First-principles data

tetragonal VSiSb in #129 / PBEsol / bulk modulus: 142 GPa
orthorhombic Mn3ReAl2 in #38 / MACE-MPA-0 (machine-learned potential) / bulk modulus: 170 GPa
rhombohedral Sc3Hf5P8 in #166 / PBEsol / bulk modulus: 134 GPa
Li2Pb2S3 in C2/m / PBEsol / bulk modulus: 29 GPa